DFT-r2SCAN predicts that the (001) facet of gadolinium tantalum oxide (GdTa3O9) (C2/m) (terminated by Gd over 2 O, from the bulk band edges) has an IP of 5.97 eV.
DFT-HSE06 gives a Cu2MgSiSeS3(001) slab (Cm) (terminated by half a layer of Cu over 2 S, from the bulk band edges) an IP of 5.55 eV.
DFT-HSE06 predicts that the (100) surface of Mg4TeSe2S (P-4m2) (ending in Mg2Se2 over Mg2TeS, from the bulk band edges) has an IP of 6.00 eV.
DFT-r2SCAN predicts that the (11-2) surface of PdPt2F9 (C2) (ending in PtF2 over F, from the bulk band edges) has an IP of 7.60 eV.
DFT-r2SCAN predicts that the (110) surface of Tm2ZnS4 (Pnma) (ending in 2 S over ZnS2, from the bulk band edges) (remark: 4f levels left out) has an IP of 6.73 eV.
DFT-r2SCAN gives the (100) surface of NaAgF4 (I4/mcm) (ending in 2 F over NaAg, from the bulk band edges) an IP of 9.07 eV.
DFT-r2SCAN predicts that the (0001) surface of alpha-Si3N4 (P31c) (ending in 3 N over 3 Si, from the bulk band edges) has an IP of 7.17 eV.
DFT-r2SCAN predicts that the (01-11) surface of Ba3ZrSn2O9 (P-3m1) (ending in ZrSn2O6 over Ba3O3, from the bulk band edges) has an IP of 6.00 eV.
DFT-r2SCAN gives the (11-20) facet of copper tin phosphide (Cu4SnP10) (R3m) (terminated by half a layer of Cu2P6 over Cu2SnP4, from the bulk band edges) an IP of 5.63 eV.
DFT-HSE06 predicts that a BiCr3(BO3)4(11-23) slab (R32) (terminated by O (out of BO) over half a layer of O and Cr, from the bulk band edges) has an IP of 6.53 eV.
r2SCAN+rVV10 gives the (100) facet of LiSrBi intermetallic (Pnma) (terminated by half a layer of Sr over Li, Bi, Bi, Li, 2 Sr and Li, from the bulk band edges) an IP of 1.81 eV.
DFT-HSE06 predicts that the (10-14) facet of thallium neodymium telluride (TlNdTe2) (R-3m) (terminated by Te over TlNd, from the bulk band edges) (remark: 4f levels left out) has an IP of 4.16 eV.
DFT-HSE06 predicts that a KNaSO4(01-12) slab (P-3m1) (terminated by 2 O over O, from the bulk band edges) has an IP of 6.43 eV.
DFT-HSE06 gives a C10H8Br4CdN2(11-2) slab (P21/c) (terminated by H (out of C5H4Br) over CH (out of C3NH2), CBr (out of CdC4H2Br2), C (out of C3NH2), C2H (out of C5H4Br), N, HBr (out of HBr2) and Cd, from the bulk band edges) an IP of 6.90 eV.
DFT-HSE06 gives a C8H12MnN10O2(010) slab (Cc) (terminated by H over H, H, H, 2 C, NH, N (out of ON2), C, C, H, N, ON (out of ON2), N, Mn and H, from the bulk band edges) an IP of 5.43 eV.
DFT-r2SCAN predicts that the (001) facet of barium calcium gallium fluoride (BaCaGaF7) (P2/c) (terminated by 3 F over Ba, from the bulk band edges) has an IP of 7.72 eV.
r2SCAN+U predicts that a VSiO(PO4)2(100) slab (P4/ncc) (terminated by half a layer of O over P, half a layer of O, O, O, VSiO, O, O, 2 O, P, P, 2 O and O, from the bulk band edges) has an IP of 8.88 eV.
DFT-r2SCAN predicts that the (101) facet of rubidium sodium oxide (RbNaO) (P4/nmm) (terminated by Rb over Na, from the bulk band edges) has an IP of 2.03 eV.
DFT-HSE06 gives the (100) surface of InGa2Cl7 (Pna21) (ending in Cl over Cl, Cl and InGa, from the bulk band edges) an IP of 7.29 eV.
DFT-HSE06 predicts that the (001) facet of zinc arsenide (ZnAs) (Pbca) (terminated by Zn over As, from the bulk band edges) has an IP of 4.82 eV.
DFT-HSE06 gives the (100) facet of mercury cadmium sulfide (HgCd2S3) (Cmc21) (terminated by CdS over HgS, from the bulk band edges) an IP of 6.38 eV.
When PbTiO3 (P4mm) is measured, the ionisation energy is 6.9 eV (valence band maximum relative to vacuum). DFT-r2SCAN gives a pre-perovskite PbTiO3(001) slab (I4/m) (terminated by half a layer of PbTiO3 over PbTiO3, from the bulk band edges) an IP of 5.96 eV.
r2SCAN+U gives the (110) surface of MgMnSi2O6 (C2/c) (ending in O over Mn, from the bulk band edges) an IP of 6.41 eV.
DFT-r2SCAN gives the (001) facet of strontium indium tantalum oxide (Sr2InTaO6) (C2/m) (terminated by half a layer of In over O, from the bulk band edges) an IP of 4.79 eV.
r2SCAN+rVV10 predicts that an ordered SiSe0.5S1.5(40-1) slab (Cm) (terminated by S over Se, from the bulk band edges) has an IP of 6.22 eV.
r2SCAN+rVV10 gives the (001) facet of zinc manganese aluminum selenide (ZnMnAl4Se8) (P-4) (terminated by half a layer of Al over 2 Se and ZnAl, from the bulk band edges) an IP of 7.23 eV.
DFT-HSE06 gives an Ag2AlBO4(101) slab (I-4) (terminated by Ag over O, from the bulk band edges) an IP of 5.88 eV.
DFT-HSE06 predicts that the (110) surface of Sr3LaP3 (P213) (ending in P over SrLaP2, from the bulk band edges) has an IP of 4.04 eV.
DFT-HSE06 predicts that the (112) facet of barium tin sulfide (BaSnS3) (Pnma) (terminated by half a layer of S over half a layer of S and 2 S, from the bulk band edges) has an IP of 6.14 eV.
DFT-HSE06 predicts that a Co3B7O13Cl(11-20) slab (R3c) (terminated by half a layer of O over B (out of B2O2), O, half a layer of Co2O2, half a layer of B, half a layer of Co2O2, O, BO2 (out of B2O2), half a layer of O and 4 O, from the bulk band edges) has an IP of 7.44 eV.
DFT-r2SCAN predicts that a double perovskite Ba2LuSbO6(111) slab (terminated by half a layer of Lu over BaO3, from the bulk band edges) has an IP of 3.39 eV.
DFT-HSE06 gives the (01-12) surface of Mg3ZnO4 (R-3m) (ending in half a plane of O over half a plane of Mg, half a plane of O and MgZn, from the bulk band edges) an IP of 8.11 eV.